{"compound": "NaLiZnSe2", "space_group": "C2/m", "system": "(010) surface, 4.0 Å film", "method": "r2SCAN", "electron affinity χ [eV]": 2.39}
{"compound": "barium zinc oxysulfide (BaZnOS)", "space_group": "Pca2_1", "system": "(100) slab, 12.5 Å thin film", "method": "vdW-DF3-opt1", "electron affinity χ [eV]": 2.60}
{"compound": "Cs2LaAgI6", "system": "(10-10)-cut slab, around 7 angstroms thick, outermost iodine swapped out for chlorine", "method": "SG4", "electron affinity χ [eV]": 1.99}
{"compound": "Na6OTe2(10-10) surface", "space_group": "P-3m1", "system": "11.8 Å thin film", "method": "r2SCAN", "electron affinity χ [eV]": 2.89}
{"compound": "BiTeS", "space_group": "C2/m", "system": "(001) surface, 16.9 Å film", "method": "PBEsol", "electron affinity χ [eV]": 4.20}
{"compound": "HgZn2Se2Te(11-20) surface", "space_group": "P3m1", "system": "8.4 Å thin film", "method": "r2SCAN", "electron affinity χ [eV]": 4.13}
{"compound": "Cu2CdGeS3Se(010) surface", "space_group": "Cm", "system": "3.9 Å thin film", "method": "HSE06", "electron affinity χ [eV]": 3.61}
{"compound": "LaCN2F(110) surface", "space_group": "P2_1/m", "system": "9.4 Å thin film", "method": "HSE06", "electron affinity χ [eV]": 1.72}
{"compound": "MgVN2(11-20) surface", "space_group": "R-3m", "system": "4.3 Å thin film", "method": "r2SCAN", "electron affinity χ [eV]": 3.67}
{"compound": "Lu2ZrO5(110) surface", "space_group": "Cmcm", "system": "7.6 Å thin film", "method": "r2SCAN", "electron affinity χ [eV]": 1.68}
{"compound": "Cs2TeCl4I2(101) surface", "space_group": "I4/mmm", "system": "18.8 Å thin film", "method": "LDA", "electron affinity χ [eV]": 4.03}
{"compound": "BaVSn2F8(010) surface", "space_group": "P-1", "system": "11.0 Å thin film", "method": "vdW-DF2", "electron affinity χ [eV]": 2.34}
{"compound": "MgBiO3(11-20) surface", "space_group": "R-3", "system": "5.6 Å thin film", "method": "PBEsol", "electron affinity χ [eV]": 5.10}
{"compound": "Fr2Zn2Te3(010) surface", "space_group": "C2/m", "system": "11.2 Å thin film", "method": "r2SCAN+D3(BJ)", "remark": "doubtful: the cell's symmetry or starting geometry may have kept it from a lower structure", "electron affinity χ [eV]": 2.24}
{"compound": "KSnH(100) surface", "space_group": "Ama2", "system": "11.7 Å thin film", "method": "PBEsol", "electron affinity χ [eV]": 2.67}
{"compound": "Cs2TiF4Cl2(010) surface", "space_group": "C2/m", "system": "3.4 Å thin film", "method": "LDA", "electron affinity χ [eV]": 3.67}
{"compound": "Al5P2AsSb2(100) surface", "space_group": "Imm2", "system": "8.2 Å thin film", "method": "HSE06", "electron affinity χ [eV]": 4.01}
{"compound": "Ca2ScOsO6(010) surface", "space_group": "P2_1/c", "system": "8.4 Å thin film", "method": "HSE06", "remark": "not the ground state", "electron affinity χ [eV]": 3.77}
{"compound": "BaGdO3(10-10) surface", "space_group": "R-3c", "system": "5.3 Å thin film", "method": "PBEsol", "electron affinity χ [eV]": 4.19}
{"compound": "PbO", "space_group": "P212121", "system": "(100) surface, 7.9 Å film", "method": "r2SCAN+rVV10", "electron affinity χ [eV]": 2.86}
{"compound": "SrMgSe2(11-20) surface", "space_group": "R-3m", "system": "10.3 Å thin film", "method": "TASK", "electron affinity χ [eV]": 0.68}
{"compound": "CsPdO6I(11-20) surface", "space_group": "P312", "system": "10.3 Å thin film", "method": "HSE06", "electron affinity χ [eV]": 5.04}
{"compound": "Cs2KCrBr6(110) surface", "space_group": "Fm-3m", "system": "11.8 Å thin film", "method": "HSE12", "electron affinity χ [eV]": 3.84}
{"compound": "CuBiS2(11-20) surface", "space_group": "R-3m", "system": "10.4 Å thin film", "method": "SOGGA", "electron affinity χ [eV]": 4.22}